formula, space group, system, method, result, experiment
rhombohedral TlTmIn2Cl6, R-3, -, r²SCAN+rVV10, atomic volume 30.9 A^3/atom, -
tetragonal Ti4Mn3Fe, P4/mmm, -, r²SCAN, magnetic moment on the iron atom 1.46 Bohr magnetons, -
orthorhombic Sr2HgBi2, Cmc21, -, r²SCAN+rVV10, mean atoms-in-molecules (AIM) basin volume for Sr 21.8 Å^3; mean atoms-in-molecules (AIM) basin volume for Hg 31.1 Å^3; mean atoms-in-molecules (AIM) basin volume for Bi 49.0 Å^3, -
KGaAs2O7, P-1, -, r²SCAN, CBM effective mass 0.46 m₀, -
tetragonal trimagnesium diphosphide, P42/nmc, -, HSE06, calculated minimum direct band gap 2.11 eV; calculated Eg^SOC 2.09 eV, Mg3P2 (Ia-3): band gap = 1.6 eV (approximate value)
C18H13NO, C2/c, -, r²SCAN+rVV10, density-of-states mass of conduction electrons 4.0 m₀; Nc at 300 K 2e+20 cm⁻³; energy separation to the next conduction band 0.05 eV; effective hole mass 43 m₀; effective hole mass for density of states calculations 17 m₀; effective density of states in the valence band at 300 K 1.8e+21 cm⁻³, -
NbCo3, R-3m, -, r²SCAN, shear modulus 70.5 GPa; elastic modulus (E) 192 GPa; Poisson ratio (ν) 0.37; density ρ 9.43 g/cm^3; B 238 GPa; elastic anisotropy index Aᵁ 3.3, -
Y3Os4Ge13, Pm-3n, 189Os Mössbauer spectrum, r²SCAN, Os Mössbauer isomer shift with respect to the ¹⁸⁹Ir source 0.34 mm/s, -
monoclinic Y6Bi5Se, C2/m, -, r²SCAN+rVV10, atomic volume 29.9 A^3/atom, -
orthorhombic Hf3Pt2Si3, Cmcm, -, r²SCAN, g(EF) 0.34 per eV per atom, -
tetragonal Hf5TaFe4, P4/mmm, -, r²SCAN, DOS at the Fermi level (SOC included) 0.52 per eV per atom; SOC-corrected cohesive energy 5.69 eV atom⁻¹, -
tetragonal Nb5Mo4Ir, P4/mmm, -, r²SCAN, g(EF) 0.54 per eV per atom, -
monoclinic Ba2NpVS6, C2/m, -, HSE06, calculated bandgap 0.99 eV, -
monoclinic Ba2CuMoO6, C2, -, r²SCAN+U, formation enthalpy -2.35 eV atom⁻¹, -
Ga2GePo, I-42d, -, r²SCAN+rVV10, formation enthalpy -0.12 eV atom⁻¹, -
vacancy-ordered double perovskite Rb2TiCl6, Fm-3m, -, r²SCAN+rVV10, CBM effective mass 3.50 m₀, -